DFT results

With HSE06 ΔSCF on r2SCAN+rVV10 geometries, we obtain for a C atom (in C6H16NSi; bonded to 3 H and Si; one of 2 alike) of the adsorbed product of the step O-H* + SiMe3(NEt2) → O-SiMe2(NEt2)* + CH4 on α-cristobalite SiO2(101) slab with single (Q3) silanols at a coverage of 4.9 nm⁻² (coverage 0.61 per nm²) (remark: not checked against measurements; the product may have lower forms) a core-level C 1s binding-energy shift (relative to C bonded to 3 H and Si in gaseous SiMe3(NEt2)) of 0.44 eV. Calculations on a C atom (in C4F6, which has no bond to the surface; bonded to 2 F and 2 C; one of 2 alike) of reacted octafluorocyclobutane (split into C4F6 (with no bond to the surface) and 2 × F (on Si)) on clean NiSi(010) (Pnma setting, b the shortest axis) (coverage 0.89 per nm²) with PBEsol ΔSCF on r2SCAN+rVV10 geometries (remark: not checked against measurements; the thin slab distorts; the surface is metastable, as it has a lower form; other products may be lower; a charge-transfer final state, so the main line may lie higher) yield a core-level C 1s binding-energy shift (relative to C bonded to 2 F and 2 C in gaseous C4F8, after adding the adsorbate-free surface's work function) of -1.97 eV. With r2SCAN ΔSCF on r2SCAN+rVV10 geometries, we obtain for a C atom (bonded to 2 H, O and C) of intact adsorbed EtOH on amorphous Al2O3 with 7.2 OH per nm² (coverage 0.90 per nm²) (remark: not checked against measurements; one small patch, and a learned potential made the glass; the surface is metastable, as it has a lower form) a core-level C 1s binding-energy shift (relative to C bonded to 2 H, O and C in gaseous EtOH) of 0.31 eV, an initial-state part of the C 1s shift (relative to C bonded to 2 H, O and C in gaseous EtOH) of 1.27 eV and a final-state (screening) part of the C 1s shift (relative to C bonded to 2 H, O and C in gaseous EtOH) of -0.96 eV. Calculations on a C atom (in C2F3O2; bonded to 3 F and C) of the adsorbed product of the step OH* + CF3COOH → O2CCF3* + H2O on hydroxylated m-HfO2(-111) with terminal and bridging OH coverages of 2.3 and 2.3 nm⁻² (coverage 0.76 per nm²) with HSE06 ΔSCF on r2SCAN+rVV10 geometries (remark: not checked against measurements; the product may have lower forms) yield a core-level C 1s binding-energy shift (relative to C bonded to 3 F and C in gaseous CF3COOH) of -1.47 eV. Calculations on a C atom (bonded to 3 H, and to 3 Ru of the surface) of intact adsorbed CH3 on Ru(0001), with a quarter layer of O in hcp hollows (2×2) (coverage 0.99 per nm²) with RPBE ΔSCF on r2SCAN+rVV10 geometries (remark: not checked against measurements) yield a core-level C 1s binding-energy shift (relative to C bonded to 4 H in gaseous CH4, after adding the adsorbate-free surface's work function) of -1.87 eV. Calculations on a nearest-neighbor C(O)–C(O) pair in monoclinic zirconia (charge -2, on the O site with 4 Zr at 2.15 to 2.27 Å and the O site with 3 Zr at 2.05 to 2.16 Å, atom: C with 1 C at 1.52 Å and 4 Zr at 2.13 to 2.29 Å, part of the defect) with r2SCAN ΔSCF (remark: such values missed their lab check; less sure, as charge may have moved towards the hole) yield a core-level C 1s binding-energy shift (relative to interstitial C at charge +4) of -10.51 eV and a final-state (screening) part of the C 1s shift (relative to interstitial C at charge +4) of -1.48 eV. With r2SCAN ΔSCF on r2SCAN+rVV10 geometries, we obtain for a C atom (bonded to 3 F and C; C-F 1.33 to 1.34 Å, C-C 1.55 Å) of intact adsorbed hexafluoroacetylacetone (enol) on bare a-InGaZnO4 (coverage 0.86 per nm²) (remark: not checked against measurements; one small patch, and a learned potential made the glass; at best metastable, as a reacted form is lower; a bond of the surface opens) a core-level C 1s binding-energy shift (relative to C bonded to 3 F and C in gaseous Hhfac, 1.34, 1.34, 1.34 and 1.52 Å from its heavy neighbours) of -1.39 eV, an initial-state part of the C 1s shift (relative to C bonded to 3 F and C in gaseous Hhfac, 1.34, 1.34, 1.34 and 1.52 Å from its heavy neighbours) of -0.38 eV and a final-state (screening) part of the C 1s shift (relative to C bonded to 3 F and C in gaseous Hhfac, 1.34, 1.34, 1.34 and 1.52 Å from its heavy neighbours) of -1.01 eV. With PBEsol ΔSCF on r2SCAN+rVV10 geometries, we obtain for a C atom (bonded to 3 H and N; one of 2 alike) of intact adsorbed HNMe2 on bare Cu(111) surface (coverage 1.14 per nm²) (remark: not checked against measurements) a core-level C 1s binding-energy shift (relative to C bonded to 3 H and N in gaseous HNMe2, after adding the adsorbate-free surface's work function) of -0.79 eV. With r2SCAN ΔSCF on r2SCAN+rVV10 geometries, we obtain for a C atom (in CH3Cl2Si; bonded to 3 H and Si) of reacted SiMeCl3 (split into CH3Cl2Si (on Ir and O) and Cl (on Ir)) on Ir(111) slab with a p(2×2) array of O adatoms in threefold fcc positions (¼ monolayer) (coverage 0.98 per nm²) (remark: not checked against measurements; other products may be lower) a core-level C 1s binding-energy shift (relative to C bonded to 3 H and Si in gaseous SiMeCl3, after adding the adsorbate-free surface's work function) of -1.46 eV, an initial-state part of the C 1s shift (relative to C bonded to 3 H and Si in gaseous SiMeCl3, after adding the adsorbate-free surface's work function) of 0.20 eV and a final-state (screening) part of the C 1s shift (relative to C bonded to 3 H and Si in gaseous SiMeCl3, after adding the adsorbate-free surface's work function) of -1.66 eV. With HSE06 ΔSCF on r2SCAN+rVV10 geometries, we obtain for a C atom (bonded to 3 H and C; one of 4 alike) of intact adsorbed Si(OEt)4 on clean Si(100)-p(2×2) surface with asymmetric dimers (coverage 0.85 per nm²) (remark: not checked against measurements; at best metastable, as a reacted form is lower) a core-level C 1s binding-energy shift (relative to C bonded to 3 H and C in gaseous Si(OEt)4) of -0.25 eV. With HSE06 ΔSCF on r2SCAN geometries, we obtain for Ge(Si) in 4H-silicon carbide (space group #186) (4H polytype, charge 0, on the Si site with 4 C at 1.89 to 1.90 Å, atom: C with 3 Si at 1.87 to 1.88 Å and 1 Ge at 1.96 Å, 2.0 Å from the defect) (remark: such values missed their lab check) a core-level C 1s binding-energy shift (relative to the same site in the perfect crystal) of 0.04 eV and a core-level C 1s binding-energy shift (relative to the mean over C's sites in the perfect crystal) of 0.07 eV. With r2SCAN ΔSCF on r2SCAN+rVV10 geometries, we obtain for a C atom (in CH3; bonded to 3 H, and to 3 Mo of the surface; one of 3 alike) of the adsorbed product of the step AlMe* → Al* + Me* (earlier: AlMe3 monomer dissociates at its bond to Me, then the fragment gives Me to the face) on bare Mo(110) surface (coverage 0.89 per nm²) (remark: not checked against measurements; the product may have lower forms) a core-level C 1s binding-energy shift (relative to C bonded to 3 H and Al in gaseous AlMe3, after adding the adsorbate-free surface's work function) of -0.57 eV, an initial-state part of the C 1s shift (relative to C bonded to 3 H and Al in gaseous AlMe3, after adding the adsorbate-free surface's work function) of 2.63 eV and a final-state (screening) part of the C 1s shift (relative to C bonded to 3 H and Al in gaseous AlMe3, after adding the adsorbate-free surface's work function) of -3.20 eV. With RPBE ΔSCF on r2SCAN+rVV10 geometries, we obtain for a C atom (in C8H10O2Ru; bonded to 3 H and C; one of 2 alike) of reacted tricarbonyl(2,3-dimethylbutadiene)ruthenium (split into C8H10O2Ru (on Al and Ru) and CO (on Ru)) on pristine RuAl(110) (coverage 1.00 per nm²) (remark: not checked against measurements; other products may be lower; a charge-transfer final state, so the main line may lie higher) a core-level C 1s binding-energy shift (relative to C bonded to 3 H and C in gaseous Ru(dmbd)(CO)3, after adding the adsorbate-free surface's work function) of -1.54 eV. Calculations on a C atom (bonded to 3 Si at 1.78 to 1.79 Å; 2.1 Å from the defect's centre; 6.0 Å into the 4H-SiC from the interface at the C face (000-1) of 4H-SiC) at a Si vacancy (charge -3; spin moment 1 μB; 3.9 Å into the 4H-SiC from the interface at the C face (000-1) of 4H-SiC) in a stack of SiO2/4H-SiC (polar faces, model 4) with HSE06 ΔSCF (remark: atoms' shifts narrowly missed their lab check; one small model of the interface; the mean of any spin-split line) yield a core-level C 1s binding-energy shift (relative to the mean line inside the 4H-SiC without the defect) of -2.99 eV. With RPBE ΔSCF on r2SCAN+rVV10 geometries, we obtain for a C atom (in C4H4; bonded to H and 2 C, and to 2 W of the surface) of reacted thiophene (split into C4H4 (on W) and S (on W)) on bare W(110) surface (coverage 0.88 per nm²) (remark: not checked against measurements; other products may be lower) a core-level C 1s binding-energy shift (relative to C bonded to H and 2 C in gaseous thiophene, after adding the adsorbate-free surface's work function) of -1.32 eV. Calculations on a C atom (in C9H10O2Ru; bonded to H, 2 C and Ru; one of 5 alike) of reacted RuCpEt(CO)2 (inserted into a surface Si-N bond) on amorphous Si3N4 with 4.3 NH2 and 4.3 NH per nm² (coverage 0.86 per nm²) with PBEsol ΔSCF on r2SCAN+rVV10 geometries (remark: not checked against measurements; one small patch, and a learned potential made the glass; the surface is metastable, as it has a lower form; other products may be lower) yield a core-level C 1s binding-energy shift (relative to C bonded to H, 2 C and Ru in gaseous RuCpEt(CO)2) of -2.26 eV.